Calculated properties

| compound | system | functional | remark | initial-state oxygen 1s core-electron binding energy minus its mean value in the film without defects [eV] | initial-state ΔBE(O 1s) vs. the same atom without the defect [eV] |
|---|---|---|---|---|---|
| a-Ga-Zn-O (cation ratio Ga:Zn = 1:2) | O atom (bonded to 1 Ga and 3 Zn; 3.56 Å from the defect) at interstitial H (charge +1; as a hydroxyl; nearest metals Zn at 2.5 Å, Zn at 2.7 Å, Zn at 2.8 Å, Ga at 2.8 Å and Ga at 3.1 Å) | r2SCAN | not checked against measurements; a learned potential made the glass; includes a lasting rearrangement of the glass; without the cell's charged background, about 0.2 eV higher per unit of positive charge; with the core hole its sign may differ | 0.43 | 0.02 |
| a-InGaZnO4 (low density, 5.24 g/cc) | O atom (bonded to 1 In, 1 Ga and 1 Zn; 2.64 Å from the defect) at an O vacancy holding one H (charge -1; as H on metal; the missing O was bonded to 2 In, 1 Ga and 1 Zn; nearest metals Zn at 1.8 Å, Ga at 1.9 Å, In at 2.0 Å, In at 2.6 Å and In at 3.8 Å) | r2SCAN | not checked against measurements; a learned potential made the glass; it may ionize in a larger cell; metals trap two of the electrons, and in HSE06 such forms are almost never as stable as charge +1; without the cell's charged background, about 0.2 eV higher per unit of positive charge; with the core hole its sign may differ | -0.21 | -0.34 |
| a-In-Ga-O (cation ratio In:Ga = 3:1) | O atom (bonded to 4 In; 3.47 Å from the defect) at an O vacancy (charge 0; the missing O was bonded to 3 In and 1 Ga; nearest metals Ga at 1.6 Å, In at 1.9 Å, In at 2.4 Å, In at 2.5 Å and In at 3.7 Å) | r2SCAN | not checked against measurements; a learned potential made the glass; with the core hole its sign may differ | 0.09 | -0.10 |
| a-In-Zn-O (cation ratio In:Zn = 1:5) | O atom (bonded to 4 Zn; 3.41 Å from the defect) at interstitial H (charge -1; as H on metal; nearest metals Zn at 1.6 Å, Zn at 1.9 Å, Zn at 2.4 Å, Zn at 2.4 Å and Zn at 2.9 Å) | r2SCAN | not checked against measurements; a learned potential made the glass; usually not the lowest form at this charge; without the cell's charged background, about 0.2 eV higher per unit of positive charge; with the core hole its sign may differ | 0.14 | -0.03 |
| amorphous oxide with a metal composition of In:Ga:Zn = 2:1:1 | O atom (bonded to 1 In, 2 Ga and 1 Zn; 3.44 Å from the defect) at an O vacancy (charge +2; the missing O was bonded to 2 Ga and 1 Zn; nearest metals Zn at 2.0 Å, Ga at 2.2 Å, Ga at 2.3 Å, Ga at 2.5 Å and Ga at 3.3 Å) | r2SCAN | not checked against measurements; a learned potential made the glass; without the cell's charged background, about 0.2 eV higher per unit of positive charge; with the core hole its sign may differ | 1.04 | 0.30 |
| non-crystalline Ga2O3 | O atom (bonded to 3 Ga; 2.68 Å from the defect) at interstitial H (charge -1; as a hydroxyl; nearest metals Ga at 2.5 Å, Ga at 2.5 Å, Ga at 2.6 Å, Ga at 2.7 Å and Ga at 2.7 Å) | r2SCAN | not checked against measurements; a learned potential made the glass; metals trap two of the electrons, and in HSE06 such forms are almost never as stable as charge +1; includes a lasting rearrangement of the glass; without the cell's charged background, about 0.2 eV higher per unit of positive charge; with the core hole its sign may differ | 0.34 | 0.01 |
| a-In-Zn-O (cation ratio In:Zn = 2:1) | O atom (bonded to 4 In; 3.25 Å from the defect) at an O vacancy (charge +2; the missing O was bonded to 4 In; nearest metals In at 2.0 Å, In at 2.1 Å, In at 2.3 Å, In at 2.6 Å and In at 3.4 Å) | r2SCAN | not checked against measurements; a learned potential made the glass; without the cell's charged background, about 0.2 eV higher per unit of positive charge; with the core hole its sign may differ | 0.15 | 0.08 |
| amorphous oxide with a metal composition of In:Ga:Zn = 5:1:3 | O atom (bonded to 2 In and 2 Zn; 3.63 Å from the defect) at interstitial H (charge -1; as H on metal; nearest metals In at 1.8 Å, In at 2.1 Å, Zn at 2.3 Å, In at 3.2 Å and In at 3.3 Å) | r2SCAN | not checked against measurements; a learned potential made the glass; usually not the lowest form at this charge; includes a lasting rearrangement of the glass; without the cell's charged background, about 0.2 eV higher per unit of positive charge; with the core hole its sign may differ | 0.20 | 0.01 |
| a-In-Ga-O (cation ratio In:Ga = 1:1) | O atom (bonded to 2 In and 1 Ga; 3.12 Å from the defect) at interstitial H (charge -1; as H on metal; nearest metals Ga at 1.6 Å, Ga at 2.5 Å, Ga at 2.5 Å, In at 2.9 Å and Ga at 3.2 Å) | r2SCAN | not checked against measurements; a learned potential made the glass; usually not the lowest form at this charge; without the cell's charged background, about 0.2 eV higher per unit of positive charge; with the core hole its sign may differ | 0.29 | 0.03 |
| amorphous In-Ga-Zn oxide (In:Ga:Zn = 3:1:2) | O atom (bonded to 1 Ga and 3 Zn; 2.72 Å from the defect) at interstitial H (charge -1; as H on metal; nearest metals In at 1.7 Å, Zn at 2.4 Å, Zn at 2.4 Å, Zn at 2.5 Å and In at 2.8 Å) | r2SCAN | not checked against measurements; a learned potential made the glass; usually not the lowest form at this charge; without the cell's charged background, about 0.2 eV higher per unit of positive charge; with the core hole its sign may differ | -0.08 | -0.02 |
| amorphous oxide with a metal composition of In:Ga:Zn = 2:2:1 | O atom (bonded to 3 Ga; 2.34 Å from the defect) at interstitial H (charge -1; as a hydroxyl; nearest metals Zn at 2.5 Å, Ga at 2.5 Å, In at 2.7 Å, Ga at 2.8 Å and Ga at 2.8 Å) | r2SCAN | not checked against measurements; a learned potential made the glass; metals trap two of the electrons, and in HSE06 such forms are almost never as stable as charge +1; without the cell's charged background, about 0.2 eV higher per unit of positive charge; with the core hole its sign may differ | 0.81 | 0.04 |
| amorphous oxide with a metal composition of In:Ga:Zn = 1:3:2 | O atom (bonded to 2 Ga and 1 Zn; 2.97 Å from the defect) at an O vacancy (charge 0; the missing O was bonded to 3 Ga; nearest metals Ga at 1.4 Å, Ga at 1.7 Å, Ga at 2.1 Å, Ga at 3.5 Å and Ga at 3.5 Å) | r2SCAN | not checked against measurements; a learned potential made the glass; with the core hole its sign may differ | -0.28 | -0.28 |
| amorphous oxide with a metal composition of In:Ga:Zn = 4:2:3 | O atom (bonded to 1 In, 1 Ga and 2 Zn; 2.94 Å from the defect) at an O vacancy holding two H (charge +2; as one H on metal and a hydroxyl; the missing O was bonded to 3 In; nearest metals In at 2.0 Å, In at 2.2 Å, In at 2.2 Å, Ga at 3.0 Å and Zn at 3.1 Å) | r2SCAN | not checked against measurements; a learned potential made the glass; without the cell's charged background, about 0.2 eV higher per unit of positive charge; with the core hole its sign may differ | -0.11 | 0.20 |
| a-In-Ga-O (cation ratio In:Ga = 2:1) | O atom (bonded to 3 In and 1 Ga; 3.30 Å from the defect) at interstitial H (charge -1; as a hydroxyl; nearest metals Ga at 2.4 Å, In at 2.4 Å, Ga at 2.4 Å, In at 2.7 Å and Ga at 2.7 Å) | r2SCAN | not checked against measurements; a learned potential made the glass; the structure isn't a minimum in HSE06; metals trap two of the electrons, and in HSE06 such forms are almost never as stable as charge +1; without the cell's charged background, about 0.2 eV higher per unit of positive charge; with the core hole its sign may differ | 0.43 | 0.10 |
| amorphous oxide with a metal composition of In:Ga:Zn = 2:1:2 | O atom (bonded to 2 In and 1 Zn; 2.96 Å from the defect) at an O vacancy holding one H (charge -1; as H on metal; the missing O was bonded to 3 In and 1 Ga; nearest metals Ga at 1.6 Å, In at 2.2 Å, In at 2.4 Å, In at 2.5 Å and Ga at 3.4 Å) | r2SCAN | not checked against measurements; a learned potential made the glass; it may ionize in a larger cell; metals trap two of the electrons, and in HSE06 such forms are almost never as stable as charge +1; includes a lasting rearrangement of the glass; without the cell's charged background, about 0.2 eV higher per unit of positive charge; with the core hole its sign may differ | -0.49 | 0.14 |
| amorphous oxide with a metal composition of In:Ga:Zn = 1:2:1 | O atom (bonded to 1 In, 1 Ga and 1 Zn; to 1 In and 2 Ga without the defect; 3.03 Å from the defect) at interstitial H (charge -1; as H on metal; nearest metals Zn at 1.5 Å, Ga at 2.1 Å, In at 3.3 Å, Zn at 3.4 Å and Ga at 3.5 Å) | r2SCAN | not checked against measurements; a learned potential made the glass; usually not the lowest form at this charge; includes a lasting rearrangement of the glass; without the cell's charged background, about 0.2 eV higher per unit of positive charge; with the core hole its sign may differ | -0.32 | -0.14 |
| amorphous oxide with a metal composition of In:Ga:Zn = 5:1:6 | O atom (bonded to 2 In and 2 Zn; 2.84 Å from the defect) at an O vacancy holding two H (charge +2; as one H on metal and a hydroxyl; the missing O was bonded to 3 In; nearest metals In at 2.0 Å, In at 2.3 Å, In at 2.6 Å, In at 2.9 Å and In at 3.3 Å) | r2SCAN | not checked against measurements; a learned potential made the glass; without the cell's charged background, about 0.2 eV higher per unit of positive charge; with the core hole its sign may differ | 0.05 | 0.04 |
| amorphous In-Ga-Zn oxide (In:Ga:Zn = 1:3:6) | O atom (bonded to 1 In and 3 Zn; to 3 Zn without the defect; 3.48 Å from the defect) at interstitial H (charge -1; as a hydroxyl; nearest metals Zn at 2.5 Å, Zn at 2.6 Å, Zn at 2.7 Å, Ga at 2.8 Å and Ga at 2.8 Å) | r2SCAN | not checked against measurements; a learned potential made the glass; metals trap two of the electrons, and in HSE06 such forms are almost never as stable as charge +1; without the cell's charged background, about 0.2 eV higher per unit of positive charge; with the core hole its sign may differ | -0.26 | -0.01 |